Computed values

Formula  Symmetry  Method  Bulk modulus [GPa]
HfMoB4  #71  r2SCAN  283
Cu3MoAsSe3  #36  r2SCAN  43
(NH4)3RbSn4Cl12  #1  r²SCAN+rVV10  11
CsScIr5Si2  #123  r2SCAN  79